Computed values

Compound & Space group & System & Theory & Remark & Result \\
\hline
gaseous PH(tBu) & - & name: (tert-butyl)hydridophosphorus & G0W0@ωB97X-D3(BJ)//ωB97X-D3(BJ) & not checked against measurements & binding energy of the occupied level numbered 1 from the HOMO, degenerate sets counted once 8.8 eV; binding energy of the occupied level numbered 2 from the HOMO, degenerate sets counted once 9.7 eV; binding energy of the occupied level numbered 3 from the HOMO, degenerate sets counted once 10.1 eV; binding energy of the occupied level numbered 4 from the HOMO, degenerate sets counted once 11.6 eV; binding energy of the occupied level numbered 5 from the HOMO, degenerate sets counted once 12.2 eV; binding energy of the occupied level numbered 6 from the HOMO, degenerate sets counted once 13.4 eV \\
Ge(111):H (one H atop each top-layer Ge atom) at an added H coverage of 4.8 per nm² & - & removal of one surface atom as GeH3(g), 1.25 nm² cell & RPBE//r²SCAN+rVV10 & not checked against measurements; a rebuilt layer, which a real surface needn't reach; an upper bound & energy cost of removal at the easiest site found, with any ligands abstracted from the surface 2.23 eV \\
hydroxylated monoclinic HfO2(001), with 7.6 bridging OH per nm² & - & C atom (in C8H24N4Ta; bonded to 3 H and N; one of 8 alike) of the adsorbed product of the step O-H* + Ta(NMe2)5 → O-Ta(NMe2)4* + HNMe2, coverage 0.95 per nm² & PBEsol ΔSCF on r²SCAN+rVV10 geometries & its lab check passed, but had no case like this; the product may have lower forms & C 1s BE (vs. E_vac of the adsorbate-free surface, one-point calibration to experiment) 290.45 eV \\
HF adsorbed on Si-terminated PtSi(011) (axes b < a < c) precovered with 5.7 F per nm² & - & 1.58 nm² cell & rev-vdW-DF2 & the surface itself rearranges; the layer rearranges into a lower form than its reference & F-H bond length of the adsorbed species 0.94 Å \\
Pt(CH3)2(cod)/CH3CH2OH thermal ALD process for Pt on Pt(111) & - & doses: 10 Pa for 2 s then 100 Pa for 10 s, with 5 s purges, cod: 1,5-cyclooctadiene & a mean-field microkinetic model on rev-vdW-DF2 (worse than guessing on published processes) & this model missed its lab check; the precursor already loosens a ligand as it lands; the model has no sink for the precursor's carbon, so any that stays limits growth; no growth of Pt, with solid C favoured; that may be false, as this functional puts deposition too far uphill & net Pt growth per cycle at 100 °C 0.00 atoms/nm²; net Pt growth per cycle at 200 °C 0.00 atoms/nm²; net Pt growth per cycle at 300 °C 0.00 atoms/nm²; net Pt growth per cycle at 400 °C 0.00 atoms/nm² \\
Pca2₁ Hf0.25Zr0.75O2 with 6.25% Si on the cation sites & - & stress-free, one quasi-random Zr23Hf7Si2O64 cell, single domain, axis 1 the long one and 3 along the polarization as counted from fluorite & r2SCAN & not checked against measurements; a more distorted form of the stress-free polar phase is lower & elastic constant C11 263 GPa; elastic constant C22 381 GPa; elastic constant C33 368 GPa; elastic constant C23 137 GPa; elastic constant C13 72 GPa; elastic constant C12 116 GPa \\
sinoite (disilicon dinitride oxide) & - & carbon-vacancy pair (C_N–v_N), charge +2, atom: N with 4 Si at 1.79 to 2.04 Å, 4.5 Å from the defect & HSE06 ΔSCF on r²SCAN geometries & such values missed their lab check & N 1s binding energy shift with respect to the pristine bulk 2.26 eV \\
zinc-blende aluminum antimonide & - & erbium-for-aluminum substitution, in the growth that favours it most, with chemical potentials relative to the elements of -2.17 eV for Er and 0 eV for Al & r²SCAN+rVV10 with HSE06 band edges & the guest's 4f shell is frozen; not checked against measurements & formation energy in the +2 charge state with the Fermi level at the valence band maximum 2.35 eV; formation energy in the 0 charge state with the Fermi level at the valence band maximum 2.00 eV; formation energy in the -1 charge state with the Fermi level at the valence band maximum 4.12 eV; formation energy in the -2 charge state with the Fermi level at the valence band maximum 6.22 eV; formation energy for EF in the middle of the band gap 2.00 eV \\
α-Al2O3 & R-3c & Zn on Al's site next to Zn on Al's site, charge +1, spin 3/2, about C1 symmetry, nucleus: O with 3 Al at 1.89 to 1.98 Å and 1 Zn at 2.09 Å, 2.57 Å from the atom with the most spin & DD-PBE0 on HSE06 geometries & the ground state is unsure & ¹⁷O hyperfine coupling (Axx + Ayy + Azz)/3 -12.2 MHz; ¹⁷O anisotropic hfi parameter (A∥ − a)/2 -17.8 MHz; ¹⁷O quadrupolar coupling constant CQ -5.79 MHz; net unpaired spin inside the atomic Voronoi polyhedron 0.322 electrons \\
NH3* → NH2* + H* step on iridium(111) carrying 2.5 preadsorbed N,N'-dimethylacetamidinate (Me-amd) ligands per nm² & - & 1.61 nm² cell, Me-amd: N,N'-dimethylacetamidinate & harmonic transition-state theory on optB88-vdW//rev-vdW-DF2 & the same calculation in rev-vdW-DF2 missed its lab check on clean surfaces' barriers & 200 °C forward rate constant, log10(k/s⁻¹) 3.7; 300 °C forward rate constant, log10(k/s⁻¹) 5.3; 400 °C forward rate constant, log10(k/s⁻¹) 6.5; log10(k_rev/s⁻¹) at 300 °C, per site at unit coverages 6.3 \\
yttrium diffusion along the CSL heterointerface of Rh(111) and Al-terminated α-phase Al2O3(0001) & - & matched at 3:1 surface cells, rotated by 30°, Al2O3 strained by -2.2% and -2.2% & PBEsol & the same calculation in r2SCAN missed its lab check; an idealized interface; the cell's two interfaces act on each other across the thin layer & energy barrier for migration along [-101] of the pair formed by Y on a Rh site and a Rh vacancy 2.36 eV; energy barrier for migration along [1-21] of the pair formed by Y on a Rh site and a Rh vacancy 2.36 eV \\
elementary step RhF6* → RhF5* + F* on the H-precovered (12.6 per nm²) Si-terminated RhSi(011) surface of MnP type, axes b < a < c & - & 1.58 nm² cell & rev-vdW-DF2 & - & Rh-F bond length in the transition state (breaking bond) 2.83 Å; ν_imag of the transition state (magnitude, slab frozen) 30 1/cm; net adsorbate charge at the transition state from Bader analysis -2.17 e; ΔZPE‡ (forward) -0.01 eV \\
MoOF4(ads) → MoF4(ads) + O(ads) on Mo(110) at a CO precoverage of 10.7 nm⁻² & - & 1.12 nm² cell & harmonic transition-state theory on rev-vdW-DF2 & this method missed its lab check on clean surfaces' barriers; the barrier may be far too high, as the path may not begin at the reactant's lowest pose; the saddle has no imaginary mode on a rigid slab; any barrier to entering the layer is left out; may be too fast, as any rise to the separated fragments isn't counted & log₁₀ of the reaction probability per gas-surface collision at 300 °C, without blocking by the layer -3.2 \\
amorphous oxide of In and Ga in the atomic ratio 1:2 & - & O atom (bonded to 1 In and 2 Ga; 3.52 Å from the defect) at interstitial H (charge -1; as H on metal; nearest metals Ga at 1.5 Å, Ga at 2.5 Å, Ga at 3.0 Å, Ga at 3.1 Å and Ga at 3.3 Å) & HSE06 on r²SCAN geometries & such values missed their lab check; a learned potential made the glass; usually not the lowest form at this charge & C_Q(¹⁷O) 6.50 MHz \\
substitutional Ir at the Co site 2.1 Å below the Al/Co-terminated CoAl(110) surface & - & - & r²SCAN+rVV10 on rescaled rev-vdW-DF2 geometries & the same calculation in rev-vdW-DF2 missed its lab check on pure metals; the slab may have a lower magnetic state & substitution energy of Ir for Co relative to solid Ir and ferromagnetic bulk Co -0.88 eV; segregation energy ΔE_seg referenced to a like site 4.1 Å beneath the surface (negative values favour this site) -0.01 eV \\
gaseous Te(NEt2)(OH) & - & name: (diethylamido)(hydroxo)tellurium & B2GP-PLYP-D3(BJ)//ωB97X-D3(BJ) & not checked against measurements & ionisation energy (vertical) 7.94 eV; adiabatic electron affinity (EA_a) 0.64 eV; vertical detachment energy of the anion 1.96 eV \\
bare CoSi2(111), ending in a Si-Co-Si trilayer & - & ordered monolayer of the thiol C10H5F17S (R-SH → RS* + ½ H2, R = 1H,1H,2H,2H-perfluorodecyl), 3.28 molecules per nm², 2 per cell & rev-vdW-DF2 & not checked against measurements & ΔE_rxn per molecule (vs uncoated surface + gas, negative if favourable) -2.00 eV; grafting energy per unit area from the vapour onto the ungrafted surface (negative = favourable) -6.6 eV/nm²; work function Φ of the uncoated substrate 5.32 eV \\
amorphous oxide of In and Zn in the atomic ratio 2:1 & - & In atom (with a share of the trapped electrons; neighbours O at 2.13, 2.18 and 2.23 Å; H at 2.41 Å; nearest metal Zn at 2.83 Å; 1.41 Å from the defect) at an O vacancy with one H 2.8 Å away (charge -1; as H on metal; the missing O was bonded to 3 In; the metals nearest to the vacant site are In at 1.4 Å, Zn at 2.0 Å, Zn at 2.4 Å, In at 2.5 Å and Zn at 3.2 Å) & r2SCAN & not checked against measurements; a learned potential made the glass; the structure isn't a minimum in HSE06; it may ionize in a larger cell; metals trap two of the electrons, and in HSE06 such forms are almost never as stable as charge +1; without the cell's charged background, about 0.2 eV higher per unit of positive charge; with the core hole its sign may differ & In 1s binding energy shift in the initial-state approximation, relative to the In mean in the pristine film 0.53 eV; In 1s binding energy shift without final-state effects, relative to the same atom in the absence of the defect 0.62 eV \\
O vacancy in a Ti3AlC(001)/monoclinic HfO2(001)/Ti3AlC(001) stack & - & 9.3 Å from the electrode's outer plane at interface 2, in the monoclinic HfO2, at a site bonded to 4 Hf, 7.5×10¹³ per cm² & LAK & one site in one model; not checked against measurements & formation energy at the Fermi energy of the electrode, using the O2 molecule as the chemical potential reference 6.72 eV; gettering energy of this site's O into interior interstitial sites of the electrode (negative = favorable) 2.88 eV; scavenging energy for moving this site's O into an existing C vacancy in the electrode (negative = favourable) 1.56 eV; ΔE(O: this site → nearer interface), negative if favorable 1.49 eV \\
a Ga vacancy near the interface of Al2SiO5 on GaN(0001) & - & 1.5 Å into the GaN from interface 2, the N face, (000-1), of GaN against Al2SiO5, at a site bonded to 4 N & TASK & one site in one model; the defect moves or rebonds away from this site; the same calculation in HSE06 missed its lab check & effective correlation energy U_eff at charge state +1 0.45 eV; effective correlation energy U_eff at charge state 0 -0.82 eV \\
a-InGaZnO4 obtained at a quenching rate of 3 K ps⁻¹ & - & O atom (neighbours Ga at 1.77 Å (which has 3 O), Ga at 1.83 Å (4 O), Zn at 2.08 Å (5 O); 3.12 Å from the defect) at an O vacancy (charge +2; the missing O was bonded to 1 In, 1 Ga and 1 Zn; nearest metals In at 2.1 Å, Ga at 2.4 Å, Zn at 2.7 Å, Ga at 3.6 Å and Ga at 3.7 Å), 1 eV broadening, energy scale calibrated to ZnO's measured peak & r²SCAN with a full core hole & such values missed their lab check; a learned potential made the glass; includes a lasting rearrangement of the glass & 5th peak energy in O K-XANES (of 5 peaks) 545.8 eV \\
intermediate of the gas-phase ligand exchange Rh(acac)(cod) + SiH2Cl2 → RhH(cod) + SiHCl2OC(CH3)(CHC(CH3)(O)) & - & singlet, whose only reacting bonds are the old Rh-O and the new Rh-H, off the path; acac: acetylacetonate, cod: 1,5-cyclooctadiene & ωB97M-V//ωB97X-D3(BJ) & not checked against measurements & H(298 K) − ΣH(free reactants, 298 K) -28.1 kJ mol⁻¹ \\
cubic boron nitride & - & hydrogen-hydrogen pair (H_i–H_i), charge +1, spin 1/2, about C3v symmetry, nucleus: N with 1 H at 0.98 Å and 3 B at 1.54 Å, 3.71 Å from the atom with the most spin & HSE06 & this charge is never the stable one & smallest-magnitude principal value of the ¹⁴N hyperfine tensor 4.32 MHz; principal component of A(¹⁴N) with the second-largest magnitude 4.32 MHz; largest-magnitude principal component of the nitrogen-14 hyperfine interaction 8.41 MHz; core polarisation term of the ¹⁴N isotropic HFCC -1.18 MHz \\
Si(100)-(2×1), with one F on each dimer atom & - & etch step (*Si)GeF3 → *SiF + GeF2(g) (GeF2 leaving; once the site has reacted with 2 F2; Ge in place of the reacting Si atom), 1.18 nm² cell & transition-state theory on r²SCAN+rVV10 & this method missed its lab check on barriers & lg(k/s⁻¹) for passage over the barrier at 25 °C -6.6; lg(k/s⁻¹) for passage over the barrier at 250 °C 1.9; lg(k/s⁻¹) for passage over the barrier at 600 °C 6.4 \\